| compound | space group | case | method | remark | result |
|---|---|---|---|---|---|
| Pb2Sn3HgTe6 | P-1 | V_Sn^× defect (site 1 of 2), calculated in a cell of 36 atoms | r2SCAN | - | mean radial shift ⟨Δr⟩ of the defect's first neighbours (negative if inward) 0.200 angstrom; largest atomic shift in the host crystal 0.446 angstrom |
| ZrPd2Au | I4/mmm | - | PET-MAD-S 1.6 (machine-learned potential) | - | c44 63.22 GPa; Poisson's ratio from the Hill-averaged bulk and shear moduli 0.334; longitudinal wave velocity of the polycrystalline aggregate 4.118 km/s; transverse sound velocity vt of the polycrystalline aggregate 2.057 km/s; θD from elastic constants 268.0 K |
| BaPbVO4 | Cmcm | - | r2SCAN | - | density 7.650 g/cc; average nearest-neighbour interatomic distance 2.166 angstrom; lattice parameter along the a axis 5.459 angstrom; b lattice parameter 13.32 angstrom; c 5.488 angstrom; average distance between Ba and its 9 nearest neighbours 2.753 angstrom |
| CsMg2Zn2As3 | P-4m2 | V_As^× defect (4-fold site), calculated in a cell of 32 atoms | DD-r²SCANH | doubtful: a missing or small moment may come from starting with too little spin, or none | theoretical largest gap near EF 0.503 eV; theoretical energy gap between occupied and unoccupied states 0.000 eV; net magnetic moment of the simulation cell (spin only) 0.000 μ_B; maximum local spin moment 0.000 μ_B |
| Ni3Zn | Pm-3m | - | PBEsol+DMFT | - | maximum long-time d-shell magnetic moment in the paramagnetic phase 0.225 μ_B; largest instantaneous d-shell moment m_inst 0.990 μ_B; mass enhancement factor 1.962 |
| In4PAsSb2 | P3m1 | - | MACE-MPA-0 (machine-learned potential) | - | c44 17.69 GPa; Poisson's ratio from the Hill-averaged bulk and shear moduli 0.318; calculated Vickers hardness (empirical relation) 2.938 GPa; longitudinal wave velocity of the polycrystalline aggregate 3.726 km/s; transverse sound velocity vt of the polycrystalline aggregate 1.925 km/s; θD from elastic constants 202.2 K |
| MoNi2Si3 | Pmc21 | Fe_Mo defect, substituted fraction x = 1/4 | r2SCAN | - | substitutional energy 1.05 eV |
| Pa3P4 | I-43d | neutral Pa vacancy, 28-atom cell | PBEsol | - | density of electronic states g(E) within roughly 0.4 eV on either side of the Fermi level 1.106 states/eV per atom |
| HfTi2Al2 | P4/mbm | (100) surface, 11.1 Å film | r²SCAN+SOC | doubtful: it includes the strain energy of another functional's geometry | surface energy γ 2.13 J/m² |
| Ca2RhIn3 | P63/mmc | V_Ca^× defect, calculated in a cell of 36 atoms | BEEF-vdW | - | density of electronic states g(E) within roughly 0.4 eV on either side of the Fermi level 0.553 states/eV per atom |
| Cu5Al4 | I4/mmm | (110) surface, 22.2 Å film | HSE06 | doubtful | density of electronic states g(E) within roughly 0.2 eV on either side of the Fermi level 0.244 states/eV per atom |
| SnGe5(010) surface | P21/m | 6.2 Å layer with hydrogen surface passivation | HSE06 | - | electron affinity 3.14 eV |
| cubic titanium trialuminide | - | - | PBEsol+DMFT | - | maximum long-time d-shell magnetic moment in the paramagnetic phase 0.157 μ_B; largest instantaneous d-shell moment m_inst 1.655 μ_B |
| gallium(I) tetrachloroaluminate(001) surface | P21/c | film 14.1 angstroms in thickness | LDA | doubtful: it includes the strain energy of another functional's geometry | surface energy γ 0.10 J/m² |
| WMoSeTe3 | - | V_W^× defect in a sheet, vs. pure elements, 36 atoms/cell | r²SCAN+rVV10+SOC | doubtful: it includes the strain energy of another functional's geometry | formation energy 3.64 eV |
| In2AlN3(11-20) surface | P-3m1 | film 4.7 angstroms in thickness | LDA | - | work function 4.82 eV |
| In5NP2As2(010) surface | Cm | film 8.2 angstroms in thickness | HISS | - | E_vac − E_VBM 5.77 eV |
| UPb2 | Cmmm | - | PBEsol+SOC | - | density of electronic states g(E) within roughly 0.2 eV on either side of the Fermi level 1.854 states/eV per atom; maximum local spin moment 2.126 μ_B; maximum absolute site-resolved orbital moment m_orb 2.624 μ_B |
| Sr8RhAu2(010) surface | C2/m | film 9.6 angstroms in thickness | PET-MAD-S 1.6 (machine-learned potential) | - | surface energy γ 0.43 J/m² |
| Nb5Ni | - | (010)-oriented film, ~13 Å thick ({110} of the parent cubic lattice) | r2SCAN | - | work function 4.60 eV |
| YScGa | - | (100) film, about 8 Å thick (on the ordered crystal's own axes), with Al for the outermost Ga | r2SCAN | - | density of electronic states g(E) within roughly 0.2 eV on either side of the Fermi level 1.315 states/eV per atom |
| ZrTiSe2S2 | P2/m | - | SOGGA11 | doubtful: it includes the strain energy of another functional's geometry | energy relative to the composition-weighted average of ZrTiSe4 and ZrTiS4 in their P2/m forms -11.86 meV/atom |
| Co2Pt2NiAl | - | (010)-oriented film, about 7 Å thick, orientation given in the ordered crystal's axes, with iron in place of the outermost aluminum | r2SCAN | - | net spin moment 1.12 μB/atom |
| Y3Zr3TaN8 | R-3m | Y_i^× defect, vs. pure elements, 60 atoms/cell | optB88-vdW | doubtful: it includes the strain energy of another functional's geometry | formation energy -3.75 eV |
| spinel Mg2VO4 | - | Mn_V defect, substituted fraction x = 1/4 | PBEsol | - | density of electronic states g(E) within roughly 0.4 eV on either side of the Fermi level 0.360 states/eV per atom; spin polarization ratio near the Fermi energy 87.61 %; net magnetic moment of the simulation cell (spin only) 6 μ_B; maximum local spin moment 3.556 μ_B |
| Ga6PSb5 | Pm | V_Sb^× defect (site 2 of 5), calculated in a cell of 24 atoms | r2SCAN | - | density of electronic states g(E) within roughly 0.4 eV on either side of the Fermi level 0.113 states/eV per atom |
| CaFeC | - | (100) film, about 12 Å thick (on the ordered crystal's own axes), with Y for the outermost Ca | PBEsol | - | work function 3.70 eV |
| WSi2C3(100) surface | Imm2 | film 9.1 angstroms in thickness | optB88-vdW | - | density of electronic states g(E) within roughly 0.2 eV on either side of the Fermi level 0.292 states/eV per atom |
| ScZr4N5(110) surface | I4/m | film 5.1 angstroms in thickness | HSE06 | doubtful: it includes the strain energy of another functional's geometry | surface energy γ 2.30 J/m² |
| Ti2GeSi3 | Pmm2 | - | r²SCAN+D3(BJ)+SOC | - | atomic volume 14.2 Å^3/atom |
| MgHfNiCu | F-43m | - | r2SCAN | - | atomic volume 15.1 Å^3/atom |
| WMo3S4Te4 | Pmm2 | V_Mo^× defect (next to 2 S), vs. pure elements, 24 atoms/cell | vdW-DF2 | doubtful: it includes the strain energy of another functional's geometry | formation energy 2.63 eV |